Calculated properties

[DD-PBE0 on HSE06 geometries] c-boron nitride, O_N–C_B center, spin-1/2 defect with charge +1 in a roughly C_3v configuration: total spin population on the B atoms = 0.15 electrons, total spin population on the C atoms = 0.68 electrons, total spin population on the N atoms = 0.09 electrons, total spin population on the O atoms = 0.08 electrons